DFT results

InGaZnO<sub>4</sub> with an amorphous structure, Ga atom (bonded to 4 O; 3.24 Å from the defect) at interstitial H (charge +1; as a hydroxyl; nearest metals Ga at 2.4 Å, Ga at 2.5 Å, Zn at 2.7 Å, Ga at 3.0 Å and Ga at 3.1 Å) by LAK on r2SCAN geometries (remark: such values missed their lab check; a learned potential made the glass) → ⁷¹Ga quadrupole coupling constant (C_Q) 10.4 MHz
surface reaction MoO(NH)(OH)(ads) → Mo(NH)(OH)(ads) + O(ads) on the Mo/N-terminated (001) plane of β-Mo<sub>2</sub>N by rev-vdW-DF2 → Mo-O bond length in the transition state (breaking bond) 3.31 Å, magnitude of the imaginary frequency at the transition state in the rigid-slab approximation 56 1/cm, total net Bader charge of the adsorbed species in the TS geometry -1.42 e, change in forward activation energy on including zero-point energy -0.02 eV
free pair of neutral boron and germanium atoms, zero of energy at infinitely separated atoms, lowest electronic state obtained by scalar-relativistic ωB97M-V (remark: not checked against measurements) → two-body interaction energy at 1.4 Å separation 2.767 eV, two-body interaction energy at 1.5 Å separation 0.583 eV, two-body interaction energy at 1.6 Å separation -1.080 eV
S impurity at the Σ5 (210)[001] symmetric tilt grain boundary in face-centered cubic Ir, on an Ir site at a distance of 0.6 Å from the grain boundary plane, 1 solute atom per 0.83 nm² of boundary by r²SCAN (remark: this method missed its lab check; the solute relaxes over 1 Å off that site) → energy change on moving the solute from a substitutional site in bulk Ir to the segregation site -1.52 eV
a-InGaZnO (In:Ga:Zn = 2:1:2), O atom (bonded to 2 Ga and 1 Zn; 3.09 Å from the defect) at interstitial H (charge -1; as a hydroxyl; nearest metals Zn at 2.5 Å, In at 2.7 Å, Ga at 2.7 Å, Ga at 2.9 Å and Ga at 3.0 Å) by LAK on r2SCAN geometries (remark: such values missed their lab check; a learned potential made the glass; it may ionize in a larger cell; metals trap two of the electrons, and in HSE06 such forms are almost never as stable as charge +1; includes a lasting rearrangement of the glass) → ¹⁷O quadrupolar coupling constant C_Q 4.37 MHz
β-Si3N4 (P63/m), Hf on Si's site, charge -1, spin 1/2, about Cs symmetry, nucleus: Si with 4 N at 1.67 to 1.77 Å, 2.95 Å from the atom with the most spin by DD-PBE0 on HSE06 geometries → net spin within the atom's Voronoi cell 0.011 electrons
surface reaction CH<sub>3</sub>C(CH)OH_ads → CH<sub>3</sub>C(CH)O_ads + H_ads on single-crystal Ru(10-15) by optB88-vdW//rev-vdW-DF2 (remark: not checked against measurements) → surface reaction energy ΔE, each adsorbate in its own cell -0.67 eV
pristine surface of amorphous Al<sub>2</sub>O<sub>3</sub>, surface Al atom (bonded to 3 O, and to O of the adsorbate; 0.2 Å below the adsorbate-free surface's top heavy atom) beside adsorbed atomic O, θ = 0.90 nm⁻² by r2SCAN on r2SCAN+rVV10 geometries (remark: one small patch, and a learned potential made the glass) → ground-state QTAIM charge of Al 2.47 e, Bader charge on Al in the core-hole state, including the charge of the hole 2.93 e
amorphous HfO2, one He atom, at one cell's bottleneck, in a ring of 4 Hf and 4 O atoms, centred 1.2 Å from the nearest atom of the undisturbed glass, closest contact He to Hf 2.06 Å, at the transition state by r2SCAN+rVV10 (remark: a learned potential made the glass; bonds of the glass change) → guest harm. vib. freq. (highest, glass fixed) 750 1/cm, rigid-host harmonic frequency ω of guest mode 2 (in descending order of frequency) 480 1/cm
reaction 4 CoSi(s) + Co(CH2CHCH2)(CO)3(g) → 5/2 Co2Si(s) + 3/2 SiO2(s) + 19/4 C(s) + 5/4 CH4(g) by r2SCAN+rVV10//rev-vdW-DF2 (remark: this method missed its lab check, putting depositions too far uphill) → reaction energy (electronic) -9.76 eV, reaction free energy at 200 °C with each gas at 1 bar -9.09 eV, reaction free energy at 300 °C with each gas at 1 bar -8.96 eV, reaction free energy at 400 °C with each gas at 1 bar -8.82 eV
a-SiOCN (11 at.% H, Si<sub>40</sub>O<sub>40</sub>N<sub>18</sub>C<sub>10</sub>H<sub>14</sub> supercell), one HF molecule, most favorable site in one cell, center to nearest glass atom 1.89 Å before insertion, shortest contact after insertion 1.56 Å for H–O, no thermal motion by r2SCAN+rVV10 (remark: the glass is a bond-switching model; for the intact gas, which may also react with the glass) → net charge of the molecule from Bader analysis -0.05 e, bond length of the molecule 0.972 Å, Δr<sub>max</sub> of the host atoms 1.04 Å, strain energy stored in the glass 0.08 eV
Al_Si in TiSi(210) (Si/Ti-terminated, site depth 5.0 Å), axes b < c < a by rev-vdW-DF2 → h_Al above the clean-surface top atomic plane -4.96 Å, deviation of the aluminum atom from the regular lattice position 0.06 Å, minimum Al–Si interatomic distance 2.42 Å, minimum Al–Ti interatomic distance 2.59 Å, Bader charge on Al 0.25 e, maximum atomic displacement d<sub>max</sub> in the host 0.09 Å
solid Sn(hmds)(C7H11N2) (C7H11N2 has SMILES CN(C)Cc1ccc[n-]1), P21/c molecular crystal with 4 formula units in the primitive unit cell by r2SCAN+rVV10//rev-vdW-DF2 (remark: the same calculation in rev-vdW-DF2 missed its lab check on differences between like compounds) → energy of sublimation in the static-lattice approximation 126.8 kJ/mol, sublimation enthalpy at 298 K, estimated as the static lattice energy magnitude minus 2RT 121.9 kJ/mol
extra H atom at an interstitial site near the amorphous HfO<sub>2</sub>/amorphous Al<sub>2</sub>O<sub>3</sub> interface, amorphous Al<sub>2</sub>O<sub>3</sub> layer, 0.8 Å away from interface 2, bonded to 1 oxygen when the charge is +1 and to 2 hafnium when it is -1 by HISS (remark: one site in one model; the H stays a proton, with its electrons on the stack's own atoms; not converged with the cell's size; a charge may be bound only by the small cell; its depth differs with its charge; the same calculation in HSE06 missed its lab check) → effective U for charge state 0 -3.33 eV
thermal ALD of MoSi2 on Si-terminated tetragonal MoSi2(112) from MoO2Cl2, then SiHCl3, then H2, doses: 10 Pa for 2 s then 100 Pa for 10 s then 100 Pa for 10 s, with 5 s purges by a mean-field microkinetic model on rev-vdW-DF2 (worse than guessing on published processes) (remark: this model missed its lab check; some by-products' volatility is assumed; saturation is unsure, as dense layers rebuild the surface; no growth of MoSi2, with solid SiO2 favoured; that may be false, as this functional puts deposition too far uphill) → net growth per cycle (GPC) of Mo at 100 °C 0.00 atoms/nm², net growth per cycle (GPC) of Si at 100 °C 0.00 atoms/nm², net growth per cycle (GPC) of Mo at 200 °C 0.00 atoms/nm², net growth per cycle (GPC) of Si at 200 °C 0.00 atoms/nm²
Mn on the Si site at the (110) twin boundary in MnP-type NiSi, 1.47 solute atoms/nm² by RPBE (remark: not checked against measurements) → most-stable-site segregation energy, bulk NiSi same-site reference, negative when bound -0.73 eV